When tantalum replacing niobium (TaNb) in Cl6 Cs1 Nb1 [R-3m] (on 1 of 4 sublattice sites) is calculated with HSE06 hybrid DFT (remark: doubtful: it includes the strain energy of another functional's geometry), the substitution energy is -0.55 eV. We ran PET-OMAD-S (machine-learned potential) on bismuth replacing strontium (BiSr) in Mg1 O6 Sr2 Te1 [C2/m] (on 1 of 6 sublattice sites) and found that its substitution energy is 4.89 eV.